1. amorphous In-Zn-O with In:Zn = 1:3, Zn atom (bonded to 4 O; 2.57 Å from the defect) at an O vacancy (charge 0; the missing O was bonded to 4 Zn; nearest metals Zn at 1.2 Å, Zn at 1.5 Å, Zn at 2.6 Å, Zn at 3.0 Å and Zn at 3.0 Å): r²SCAN (remark: not checked against measurements; a learned potential made the glass; it may ionize in a larger cell; includes a lasting rearrangement of the glass; with the core hole its sign may differ) initial-state Zn 1s binding-energy shift (relative to its element's mean in the defect-free film) 0.34 eV, initial-state Zn 1s binding-energy shift (relative to the same atom without the defect) 0.62 eV
2. bare Ir(111), O atom (in C5H7O2; bonded to C, and to Ir of the surface; O-C 1.25 Å, O-surface Ir 2.14 Å) of the adsorbed product of the step Cu(acac)2 → Cu(acac)* + acac*, coverage 0.98 per nm²: PBEsol ΔSCF on r²SCAN+rVV10 geometries (remark: its lab check passed, but had no case like this; the product may have lower forms) core-level O 1s binding energy (from the Fermi level, calibrated to one measured line) 531.36 eV
3. (101) surface of α-cristobalite SiO₂ with a single-silanol density of 4.9 nm⁻², surface O atom (bonded to Si, and to Sb of the adsorbate; 0.3 Å below the adsorbate-free surface's top heavy atom) beside the adsorbed product of the step O-Sb(OEt)2* + H2S → O-Sb(OEt)(SH)* + EtOH (earlier: Sb(OEt)3 binds at O-H and loses OEt as EtOH), surface concentration Γ = 0.61 nm⁻²: r²SCAN ΔSCF on r²SCAN+rVV10 geometries (remark: its lab check passed, but had no case like this; the product may have lower forms) initial-state part of the O 1s shift (relative to the substrate's own line) -0.20 eV
4. dissociation of adsorbed Ta(CH₃)₃Cl₂ into adsorbed Ta(CH₃)₂Cl₂ and CH₃ on Si-terminated TaSi₂(101̄2) with 13.8 preadsorbed H atoms per nm², supercell area of 1.53 nm²: rev-vdW-DF2 (remark: this method missed its lab check on clean surfaces' barriers; the surface itself rearranges; it binds differently on the clean surface) energy of the transition state less that on the clean surface, both relative to the gas 1.29 eV
5. reaction TiF4(g) + 7/2 SiHCl3(g) + 4 H2(g) → TiSi2(s) + SiHF3(g) + 1/2 SiF2(g) + 21/2 HCl(g): rev-vdW-DF2 (remark: this method missed its lab check, putting depositions too far uphill) electronic reaction energy 7.63 eV, reaction free energy with each gas at 1 bar (200 °C) 5.25 eV, reaction free energy with each gas at 1 bar (300 °C) 4.76 eV, reaction free energy with each gas at 1 bar (400 °C) 4.27 eV
6. fluorinated bixbyite Y₂O₃(111) with 3.1 F/nm², reaction Y(TMEDA)* + 3 F* → Y vacancy + YF3(TMEDA)(g) (TMEDA = tetramethylethylenediamine) at a top Y atom (originally bonded to 3 O and 3 F), 1.94 nm² supercell: r²SCAN+rVV10 (remark: not checked against measurements) desorption energy of the etch product 7.54 eV
7. cubic tungsten (No. 229), magnesium replacing tungsten at the 71-degree mixed (1/2)⟨111⟩ dislocation, Burgers vector b = 1/2⟨111⟩, ξ = ⟨111⟩, glide on (110), linear defect density of 1 per 8.2 Å: GGA-PBEsol distance from Mg to its nearest atom (in the bulk) 2.77 Å, Löwdin charge of Mg (in the bulk) 1.20 e
8. aqueous etch step in which HF₂⁻ breaks the Si-O bond of the Sn-silicate cluster SiF₃-OSn(OH)₃, 3 additional explicit H₂O, etchant at 1 mol L⁻¹, associative reaction path: PBE0-D3(BJ)/SMD//B3LYP-D4 (remark: this method missed its lab check; in ωB97M-V/SMD it lies below a neighboring minimum, so is no barrier from that side; includes the metal's uptake of water; the metal may hold too few waters; forms with a further bridge, which can be much lower, were left out) Gibbs energy of the fourth transition state relative to the separated reactants (2 H transfers, 25 °C) -51.8 kJ/mol